Simulation summary

Calculations on the reaction Hf(NMe2)4 → Hf(NMe2)3* + NMe2* (Hf(NMe2)4 = tetrakis(dimethylamido)hafnium) at a full inhibitor layer of 1-octanethiol (bound by OctSH → C8H17S* + ½ H2; 6.1 per nm²) on clean Cu(111) surface (surface cell area 1.48 nm², p = 10 Pa) with transition-state theory on rev-vdW-DF2//r2SCAN+rVV10 (remark: not checked against measurements; a structure isn't fully relaxed; a surface atom is drawn up, over an unknown barrier; from a constrained structure, not a true saddle; its electronic state is in doubt; the final products' energy is unknown; with estimated vibrations) yield a common logarithm of the net per-site reaction rate in s⁻¹ at 150 °C, competition from other reactions ignored of -46.8, a common logarithm of the net per-site reaction rate in s⁻¹ at 250 °C, competition from other reactions ignored of -38.9 and a common logarithm of the net per-site reaction rate in s⁻¹ at 350 °C, competition from other reactions ignored of -33.5.
With r2SCAN meta-GGA, we obtain for interstitial H in amorphous In-Ga oxide (In:Ga = 3:1) (mean over sites) (remark: a learned potential made the glass; probably too shallow; leaves out levels buried in the valence band, so may be too shallow; some of its traps are shallow in r2SCAN, and may ionise in a larger cell) a filled Kohn-Sham defect level of H relative to the conduction band minimum (CBM) in the -1 charge state of -0.88 eV.
With scalar-relativistic r2SCAN, we obtain for an isolated pair of neutral Sc and Te atoms (lowest electronic state found, the interaction energy over the bare nuclei's repulsion) (remark: not checked against measurements) a Coulomb screening function at an internuclear distance of 2 Å of -6.41e-05 and a Coulomb screening function at an internuclear distance of 2.2 Å of -0.000413.
Calculations on amorphous indium gallium zinc oxide (In:Ga:Zn = 4:2:3 in atomic ratio) with interstitial hydrogen (charge state -1, H forms a hydroxyl on an O with three In neighbours (2.24, 2.26, 2.32 Å), nearest other O 1.78 Å from H) with r2SCAN meta-GGA (remark: a learned potential made the glass; this method's wavenumbers just missed their lab check) yield a harmonic O–H bond-stretching wavenumber of 3355 cm-1, an O–H bond distance of 0.984 Å and a QB(H) of 0.59 e.
With r2SCAN meta-GGA, we obtain for an O atom (bonded to 3 In; 2.75 Å from the defect) at an O vacancy (charge +2; the missing O was bonded to 4 In; nearest metals In at 2.1 Å, In at 2.5 Å, In at 2.6 Å, In at 2.7 Å and Zn at 3.6 Å) in amorphous In-Ga-Zn oxide (In:Ga:Zn = 2:1:1) (remark: such values missed their lab check; a learned potential made the glass) an electric quadrupole coupling constant C_Q of the O-17 nucleus of 5.58 MHz and a quadrupolar asymmetry of 0.46.
Calculations on methoxo(methyl)bis(methylcyclopentadienyl)hafnium adsorbed on clean Mo(110) surface (A = 1.12 nm² per cell) with r2SCAN+rVV10 (remark: crowded by its periodic images; the adsorbed molecule has a nearly broken bond) yield a molecular adsorption energy, E(surface + molecule) − E(surface) − E(molecule) of -2.82 eV.
With HSE06 on r2SCAN geometries, we obtain for a Zn atom (bonded to 4 O; to 5 O without the defect; 3.37 Å from the defect) at an O vacancy holding two H (charge 0; as two H on metals; the missing O was bonded to 1 Ga and 2 Zn; nearest metals Zn at 1.7 Å, Ga at 2.2 Å, Zn at 2.6 Å, Zn at 3.3 Å and Ga at 3.7 Å) in reduced-density amorphous InGaZnO₄ (ρ = 5.53 g cm⁻³) (remark: such values missed their lab check; a learned potential made the glass; includes a lasting rearrangement of the glass) a ⁶⁷Zn quadrupolar coupling constant C_Q of -23.4 MHz.
Calculations on the etch step *AsH + HF(g) → F (on 1 Ga) + *AsH-H (HF splitting its H-F bond) on GaAs(110), with one OH on each top Ga and one H on each top As (surface area of 1.35 nm² per cell) with RPBE//r2SCAN+rVV10 (remark: not checked against measurements; an adsorbed atom ends beneath the surface; other bonds change too; the surface is metastable, as it has a lower form) yield an overall reaction energy of the same dissociative step from non-interacting reactants to the most stable final state found (which may not be bonded as written) of 0.24 eV.
With DFT (PBEsol), we obtain for Pca21-phase Hf₀.₅Zr₀.₅O₂ doped with 6.25% Gd and 3.12% Ge (cation-site basis) and containing 1.56% compensating O vacancies (O-site basis) (stress-free, Zr₁₅Hf₁₄Gd₂GeO₆₃ SQS supercell, one configuration) (remark: not checked against measurements) a lattice constant a of 5.248 Å, a lattice parameter b of 5.057 Å and a c-axis lattice parameter of 5.086 Å.
Calculations on the Ca-Cd-Pb compound CaCdPb (No. 189) (r²SCAN geometry) with DFT (PBEsol) yield an average Fermi velocity of 5.88 ×10⁵ m/s.
Calculations on Si-Si oxidation in the Si(SiH₃)₂(OH)-SiH₃ silicon cluster model by H₂O₂(aq) (stepwise oxidation mechanism, 3 additional explicit waters, etchant concentration 1 mol/L) with ωB97M-V/SMD//B3LYP-D4 (remark: this method missed its lab check; in ωB97M-V/SMD it lies below a neighboring minimum, so is no barrier from that side) yield a G(TS1) − G(separated reactants) for Si–O bond formation with H transfer at 25 °C of 78.3 kJ mol⁻¹.
With TASK, we obtain for CsCl-type osmium monosilicide (remark: not checked against measurements) an areal ballistic conductance for transport normal to the (001) plane of 0.385 ×10¹⁵ S/m², an areal ballistic conductance for transport normal to the (110) plane of 0.411 ×10¹⁵ S/m², an areal ballistic conductance for transport normal to the (111) plane of 0.424 ×10¹⁵ S/m² and a mean ballistic G/A, averaged over all planes of 0.409 ×10¹⁵ S/m².
Calculations on the jump of one solute Sn atom into a neighboring Ru vacancy in Ru (P63/mmc) (2.64 Å jump with fractional vector 0.33, 0.67, 0.5) with DFT (PBEsol) (remark: not checked against measurements) yield a migration barrier of 0.88 eV.
Calculations on an adlayer of CHC on Al/Co-terminated CoAl(110) (0.91 nm² cell) with r2SCAN+rVV10//rev-vdW-DF2 (remark: not checked against measurements; at best metastable in rev-vdW-DF2; the slab's lower magnetic state isn't used) yield an average formation energy per adsorbate at a coverage of 9.9 nm⁻², relative to gas-phase CH₄ and H₂ of 3.74 eV.
With r2SCAN+rVV10, we obtain for SiCl₄ adsorption on Si(100)-2×1 with a single F on each atom of every dimer (adsorbed as the whole molecule, 0.85 per square nanometre) a net QTAIM charge of the adsorbate of 0.04 e and a ΔE_vac on adsorption of -0.13 eV.
With HSE06 ΔSCF on r2SCAN+rVV10 geometries, we obtain for a Cl atom (in Cl5Si2; bonded to Si; Cl-Si 2.04 Å; one of 2 alike) of reacted Si2Cl6 (split into Cl5Si2 (on Hf and O) and Cl (on Hf)) on hydroxylated monoclinic HfO₂(1̄11) surface (2.3 terminal OH/nm², 2.3 bridging OH/nm²) (areal coverage of 0.76 per square nanometer) (remark: its lab check passed, but had no case like this; other products may be lower) a Cl 2p3/2 core-electron binding energy (CEBE) from the adsorbate-free substrate's vacuum level on a scale anchored to one measured line of 204.60 eV.
Calculations on the gas-phase reaction H2O + SiF(OSiH3)3 → HF + Si(OH)(OSiH3)3 (second reactant: a molecular model of a fluoride; surface modeled: silica) with PBE0-D3(BJ)//ωB97X-D3(BJ) (remark: not checked against measurements) yield an enthalpy of reaction at 298 K of 38.1 kJ mol⁻¹.
With ωB97M-V//ωB97X-D3(BJ), we obtain for the gas-phase dissociative ionization e⁻ + RhCp(C2Me2)(CO) → RhCp(CO)⁺ + MeC≡CMe + 2 e⁻ (C2Me2: 2-butyne) (remark: not checked against measurements) a thermochemical onset at 0 K of 8.49 eV.
With r2SCAN on r2SCAN+rVV10 geometries, we obtain for an F atom (bonded to Si of the surface) of reacted hexafluorobutadiene (split into C4F5 (on Ni and Si) and F (on Si)) on clean NiSi(010) (Pnma setting, b the shortest axis) (areal coverage of 0.89 per square nanometer) (remark: the thin slab distorts; the surface is metastable, as it has a lower form; other products may be lower) a Bader atomic charge q(F) in the electronic ground state of -0.87 e, a Q_Bader of F (final state, incl. core-hole charge) of -0.09 e and a screening electrons gained by the adsorbate with the core hole (Bader count, which overstates charge transfer) of 0.31.
With r2SCAN meta-GGA, we obtain for symmetric [12̄10] tilt GB on the (202̄1) plane in hcp Ti (remark: not checked against measurements; r2SCAN puts another bulk phase lower) a work of separation (W_sep) of 3.65 J/m².
Calculations on the gas-phase dissociative ionization e⁻ + PbOCl2 → PbOCl⁺ (rearranged) + Cl + 2 e⁻ with CCSD(T)//ωB97X-D3(BJ) (remark: not checked against measurements) yield a thermochemical onset at 0 K of 10.05 eV.
Calculations on the isolated neutral He–B diatomic system (lowest-energy electronic solution found, vs. two non-interacting atoms) with scalar-relativistic PBE0 (remark: not checked against measurements) yield an interatomic potential at 0.05 Å of 2223.3 eV, an interatomic potential at 0.07 Å of 1445.6 eV, an interatomic potential at 0.1 Å of 892.2 eV, an interatomic potential at 0.125 Å of 650.3 eV, an interatomic potential at 0.15 Å of 497.1 eV and an interatomic potential at 0.2 Å of 317.6 eV.
Calculations on tin-doped Hf₀.₅Zr₀.₅O₂ in the polar Pca2_1 phase, Sn on 6.25% of cation sites (stress-free, single Hf₁₅Zr₁₅Sn₂O₆₄ special quasirandom structure, collective polarization reversal through the nonpolar tetragonal intermediate) with r2SCAN+rVV10 (remark: not checked against measurements) yield a polarisation switching barrier of 58.6 meV per formula unit, a reaction energy of polarization switching, E_final − E_initial, without dopant rearrangement of 1.2 meV per formula unit and a half of the polarisation reversal 2P_s along the c-axis of 52.2 μC cm⁻².
With rev-vdW-DF2//r2SCAN+rVV10, we obtain for the reaction Ru(PhEt)(Et-chd) → Ru(PhEt)* + Et-chd* (Ru(PhEt)(Et-chd) = (1-ethyl-1,4-cyclohexadiene)(ethylbenzene)ruthenium) on clean W(110) surface (A = 1.13 nm² per cell) (remark: r2SCAN+rVV10 missed its lab check on barriers; from a constrained structure, not a true saddle) an energy of the transition state with respect to the separated reactants of -4.08 eV.